Computed values

Within HSE06 ΔSCF on r2SCAN geometries, a Zn atom (neighbours O at 2.02, 2.06, 2.07 and 2.12 Å; H at 1.72 Å; nearest metal Zn at 2.82 Å; 1.72 Å from the defect) at an O vacancy holding one H (charge +1; as H on metal; the missing O was bonded to 2 Ga and 1 Zn; nearest metals Ga at 1.8 Å, Ga at 2.0 Å, Zn at 2.7 Å, Zn at 2.9 Å and Zn at 3.2 Å) in a-InGaZnO4 obtained at a quenching rate of 3 K ps⁻¹ (remark: not checked against measurements; a learned potential made the glass; without the cell's charged background, about 0.2 eV higher per unit of positive charge) is found to have a core-level Zn 2p binding-energy shift (relative to its element's mean in the defect-free film) of -0.12 eV.